| Compound | Space group | Functional | Result |
|---|---|---|---|
| cubic CsK2Sb | - | r²SCAN+rVV10 | net magnetic moment μ 0.00 Bohr magnetons per atom |
| monoclinic InGaTe2 | C2/m, no. 12 | r2SCAN meta-GGA | clamped-ion permittivity ε∞ computed with the r2SCAN functional 8.03 |
| rhombohedral Na3Lu4AgO8 | R-3m, no. 166 | HSE06 hybrid DFT | E_form -2.71 eV atom⁻¹ |
| hexagonal Gd6MgSb2 | P-62m, no. 189 | DFT (PBE) | net magnetic moment μ 5.35 Bohr magnetons per atom |